First-principles data

## C22H26F4I2N4O2 (No. 2)
r²SCAN+rVV10 results
ΔE_f: -0.28 eV atom⁻¹

## CsRbAu2ZrTe4 (No. 3)
r²SCAN with spin–orbit coupling results
spin splitting ΔE_VB: 10 meV
VB spin-splitting coefficient α: 0.29 eV Å
conduction-band spin splitting Δ_c: 20 meV
coefficient α of the linear-in-k spin splitting in the conduction band: 0.48 eV Å

## Mn3O4 (Pbcm)
r²SCAN+U results
m*_DOS (electrons): 4.4 m₀
effective conduction band density of states (300 K): 2.3e+20 cm^-3
energy offset of the next same-spin conduction band: 0.00 eV
m_h*: 5.6 m₀
m*_DOS,h: 12 m₀
effective DOS N_v (T = 300 K): 1e+21 cm^-3

## NiCuGa2 (No. 62)
r2SCAN meta-GGA results
real dielectric function ε_1(633 nm): 4.2
dielectric loss factor ε″ at 633 nm wavelength: 27

## Mn5NiRh4 (No. 123)
r2SCAN meta-GGA results
spontaneous magnetization: 1.85 T
spin polarisation at the Fermi level: 67 %

## Cu2MnO4 (No. 141)
r²SCAN+U results
shortest Cu–O distance: 1.84 angstrom
shortest Mn–O distance: 1.98 angstrom

## CsKTe5 (No. 8)
r²SCAN+rVV10 results
volume per atom: 39.5 A^3/atom

## KCl2F8 (No. 97)
r2SCAN meta-GGA results
Cl quadrupolar coupling constant C_Q (absolute value): 117 MHz
highest ν_NQR(Cl): 58.7 MHz
V_zz at the F nucleus: 22.1 ×10²¹ V/m²
F-site field-gradient asymmetry parameter: 0.17

## ScZn2Al (Ama2)
r2SCAN meta-GGA results
width of the energy range where the principal components of Re ε differ in sign: 0.00 eV
interband ε_2 averaged over 800–2500 nm: 40

## Mg5Au4Zn4 (No. 87)
r2SCAN meta-GGA results
width of the energy range where the principal components of Re ε differ in sign: 0.00 eV
interband ε_2 averaged over 800–2500 nm: 68

## Mg3PtGa3Si2 (No. 189)
r2SCAN meta-GGA results
Ga quadrupolar coupling constant C_Q (absolute value): 11.7 MHz
highest ν_NQR(Ga): 6.54 MHz
V_zz at the Si nucleus: -1.70 ×10²¹ V/m²
Si-site field-gradient asymmetry parameter: 0.00

## Ca3RhC4 (No. 12)
r2SCAN meta-GGA results
orbital-resolved DOS at E_F for Ca 3d (eV⁻¹ per Ca atom): 0.22
orbital-resolved DOS at E_F for Rh 4d (eV⁻¹ per Rh atom): 0.14
orbital-resolved DOS at E_F for C 2p (eV⁻¹ per C atom): 0.14